Computed values

Q: What does r2SCAN meta-GGA give for an In atom (neighbours O at 2.09, 2.09, 2.18, 2.26, 2.28 and 2.32 Å; nearest metal Ga at 3.03 Å; 2.67 Å from the defect) at an O vacancy (charge +2; the missing O was bonded to 2 In and 2 Ga; nearest metals Ga at 2.0 Å, Ga at 2.1 Å, In at 2.6 Å, In at 2.7 Å and In at 3.6 Å) in amorphous In-Ga oxide (In:Ga = 3:1) (remark: such values missed their lab check, which had only other elements; a learned potential made the glass)?
A: The C_Q (e²qQ/h) of ¹¹⁵In is -248 MHz and the asymmetry parameter η of the electric field gradient tensor is 0.56.

Task: estimate the r2SCAN meta-GGA result for an In atom (bonded to 6 O; 3.88 Å from the defect) at an O vacancy (charge 0; the missing O was bonded to 1 In and 2 Ga; nearest metals In at 1.5 Å, Ga at 1.9 Å, In at 3.2 Å, Ga at 3.2 Å and Ga at 3.4 Å) in amorphous In-Ga-O with In:Ga = 2:1 (remark: such values missed their lab check, which had only other elements; a learned potential made the glass; includes a lasting rearrangement of the glass).
Answer: C_Q (e²qQ/h) of ¹¹⁵In 333 MHz and asymmetry parameter η of the electric field gradient tensor 0.30

Q: What does HSE06 on r2SCAN geometries give for an In atom (bonded to 5 O at 2.06 to 2.26 Å) in a-In2O3 (defect-free, melt-quenched sample 5) (remark: such values missed their lab check, which had only other elements; a learned potential made the glass)?
A: The C_Q (e²qQ/h) of ¹¹⁵In is 131 MHz.

Q: What does r2SCAN meta-GGA give for an In atom (bonded to 6 O; to 5 O without the defect; 2.63 Å from the defect) at interstitial H (charge -1; as a hydroxyl; nearest metals In at 2.5 Å, In at 2.6 Å, In at 2.7 Å, In at 2.7 Å and In at 3.0 Å) in amorphous In-Ga-Zn oxide (In:Ga:Zn = 10:1:1) (remark: such values missed their lab check, which had only other elements; a learned potential made the glass; it may ionize in a larger cell; metals trap two of the electrons, and in HSE06 such forms are almost never as stable as charge +1; includes a lasting rearrangement of the glass)?
A: The C_Q (e²qQ/h) of ¹¹⁵In is -128 MHz and the asymmetry parameter η of the electric field gradient tensor is 0.82.

Q: What does HSE06 on r2SCAN geometries give for an In atom (bonded to 5 O; 2.70 Å from the defect) at interstitial H (charge -1; as a hydroxyl; nearest metals Ga at 2.4 Å, In at 2.7 Å, In at 2.8 Å, Ga at 3.0 Å and Ga at 3.1 Å) in amorphous In-Ga oxide (In:Ga = 1:1) (remark: such values missed their lab check, which had only other elements; a learned potential made the glass; it may ionize in a larger cell; metals trap two of the electrons, and in HSE06 such forms are almost never as stable as charge +1)?
A: The C_Q (e²qQ/h) of ¹¹⁵In is 269 MHz.

Task: estimate the r2SCAN meta-GGA result for an In atom (bonded to 6 O at 2.09 to 2.49 Å) in a-In–Ga–Zn–O with cation ratio In:Ga:Zn = 3:1:1 (defect-free, melt-quenched sample 5) (remark: such values missed their lab check, which had only other elements; a learned potential made the glass).
Answer: C_Q (e²qQ/h) of ¹¹⁵In 244 MHz and asymmetry parameter η of the electric field gradient tensor 0.61

Task: estimate the r2SCAN meta-GGA result for an In atom (bonded to 5 O; to 6 O without the defect; 2.02 Å from the defect) at an O vacancy (charge +2; the missing O was bonded to 3 In; nearest metals In at 2.0 Å, In at 2.3 Å, Zn at 3.3 Å, In at 3.3 Å and In at 3.6 Å) in amorphous In-Zn oxide (In:Zn = 2:1) (remark: such values missed their lab check, which had only other elements; a learned potential made the glass; the structure isn't a minimum in HSE06; includes a lasting rearrangement of the glass).
Answer: C_Q (e²qQ/h) of ¹¹⁵In 337 MHz and asymmetry parameter η of the electric field gradient tensor 0.28

Q: What does LAK on r2SCAN geometries give for an In atom (bonded to 6 O; 3.70 Å from the defect) at interstitial H (charge -1; as a hydroxyl; nearest metals Ga at 2.5 Å, Ga at 2.6 Å, In at 2.7 Å, In at 3.2 Å and Ga at 3.2 Å) in amorphous In-Ga-O with In:Ga = 1:2 (remark: such values missed their lab check, which had only other elements; a learned potential made the glass; metals trap two of the electrons, and in HSE06 such forms are almost never as stable as charge +1)?
A: The C_Q (e²qQ/h) of ¹¹⁵In is -128 MHz.

Q: What does HSE06 on r2SCAN geometries give for an In atom (bonded to 5 O and 1 H; to 6 O without the defect; 2.12 Å from the defect) at an O vacancy holding one H (charge +1; as H on metal; the missing O was bonded to 3 In and 1 Zn; nearest metals In at 2.1 Å, In at 2.2 Å, In at 2.6 Å, Zn at 3.3 Å and In at 3.4 Å) in amorphous In-Zn-O with In:Zn = 5:1 (remark: such values missed their lab check, which had only other elements; a learned potential made the glass; the sign means little, as η is near 1)?
A: The C_Q (e²qQ/h) of ¹¹⁵In is -234 MHz.

Task: estimate the LAK on r2SCAN geometries result for an In atom (bonded to 5 O; 3.41 Å from the defect) at an O vacancy holding one H (charge +1; as H on metal; the missing O was bonded to 2 In and 2 Ga; nearest metals Ga at 1.9 Å, Ga at 2.4 Å, In at 2.4 Å, In at 2.8 Å and In at 3.4 Å) in amorphous In-Ga-Zn oxide (In:Ga:Zn = 2:3:1) (remark: such values missed their lab check, which had only other elements; a learned potential made the glass).
Answer: C_Q (e²qQ/h) of ¹¹⁵In 298 MHz

Q: What does r2SCAN meta-GGA give for an In atom (bonded to 5 O at 2.10 to 2.33 Å) in amorphous In-Zn-O with In:Zn = 1:2 (defect-free, melt-quenched sample 5) (remark: such values missed their lab check, which had only other elements; a learned potential made the glass)?
A: The C_Q (e²qQ/h) of ¹¹⁵In is -131 MHz and the asymmetry parameter η of the electric field gradient tensor is 0.73.

Task: estimate the HSE06 on r2SCAN geometries result for an In atom (neighbours O at 2.11, 2.16, 2.17, 2.23, 2.39 and 2.41 Å; nearest metal Ga at 3.06 Å; 3.08 Å from the defect) at interstitial H (charge +1; as a hydroxyl; nearest metals Ga at 2.5 Å, In at 2.6 Å, In at 2.8 Å, In at 3.1 Å and In at 3.3 Å) in a-In–Ga–Zn–O with cation ratio In:Ga:Zn = 3:2:1 (remark: such values missed their lab check, which had only other elements; a learned potential made the glass).
Answer: C_Q (e²qQ/h) of ¹¹⁵In 313 MHz and asymmetry parameter η of the electric field gradient tensor 0.55